Simulation summary

At the r²SCAN level, K2CaH3F (Immm) (+1% biaxial strain in the (001) plane) shows a lowest zone-centre optic mode frequency (negative when imaginary) of 67.13 cm⁻¹.

According to GGA-PBEsol, TiPdGe (P6_3/mmc) has an elastic constant C44 of 39.99 GPa, an isotropically averaged Drude plasma energy of 4.749 eV, a bare in-plane plasma frequency ωp,ab of 3.111 eV, a Drude ħω_p (c-axis component) of 6.950 eV, an orientation-averaged ρλ product of 9.257 10⁻¹⁶ Ω m² and a basal-plane ρλ of 21.56 10⁻¹⁶ Ω m².